Calculated properties

We ran DFT (r2SCAN) on cubic perovskite CsMgF3 and found that its formation energy is -3.46 eV atom⁻¹.